Computed values

Compound; Symmetry; Case; Method; Electron effective mass [electron masses]
In2GaAlO6; P-6m2, no. 187; at p = 2 GPa; DFT-PBEsol; 0.25
GaAl4P3As2; Imm2, no. 44; biaxially strained by +1% in the (001) plane; DFT-PBE; 0.36